GaAlAsSb in Pmm2, #25, -3% biaxial strain in the (001) plane | DFT (LDA) (remark: without LO-TO splitting) | highest phonon wavenumber at q = 0 (without LO–TO splitting): 369 cm⁻¹
Ag₂In in P6₃/mmc, #194 | DFT (LDA) (remark: doubtful: it includes the strain energy of another functional's geometry) | E_f: -0.01 eV/atom